Compound & Method & Remark & Reaction enthalpy at 298 K [kJ/mol] & Reaction entropy at 298 K and 1 bar [J/(mol K)] \\
\hline
the gas-phase reaction SnMe3(NHtBu) → SnMe3(NH2) + Me2C=CH2 & PBE0-D3(BJ) & not checked against measurements & 68.8 & 192 \\